Computed values

At the vdW-DF-cx level, TiHfSrBaO6 [Pmmm] shows a conduction-band effective mass of 0.61 m_0.